First-principles data

ST12 C by GGA-PBEsol -> compression modulus 418 GPa; vs lab value: C (diamond, Fd-3m): bulk modulus 443 GPa (298 K)
Al2AsSb (P4/mmm), P = 1 GPa by LDA -> calculated band gap 0.0 eV